## CsCe2Se6 (space group Immm, #71)
r2SCAN+rVV10 results
heat of formation: -1.60 eV per atom

## Sc2NiPd (space group P4/mmm, #123)
r2SCAN results
heat of formation: -0.67 eV per atom

## LiCr2(PO4)3 (space group Cc, #9)
r2SCAN+U results
heat of formation: -2.33 eV per atom

## ordered LaGe0.5Si0.5 (space group Pmc2_1, #26)
r2SCAN results
heat of formation: -0.86 eV per atom

## Rb2IrBr5Cl (space group I4mm)
r2SCAN+rVV10 results
heat of formation: -1.18 eV per atom

## Cs2RbMg3H9 (space group R-3m, #166)
r2SCAN results
heat of formation: -0.33 eV per atom

## CsCr3F9 (space group P6/mmm, #191)
r2SCAN+U results
heat of formation: -3.02 eV per atom

## Y6Bi5Sb (space group C2/m)
r2SCAN+rVV10 results
heat of formation: -1.18 eV per atom

## AgTlAt2 (space group I4/mcm, #140)
r2SCAN+rVV10 results
heat of formation: -0.37 eV per atom

## WMoB (space group Fmmm, #69)
r2SCAN results
heat of formation: -0.30 eV per atom

## Ba5ZnI4 (space group I4/m, #87)
r2SCAN+rVV10 results
heat of formation: -1.31 eV per atom

## HoMn6Ge6 (space group P6/mmm, #191)
r2SCAN results
heat of formation: -0.29 eV per atom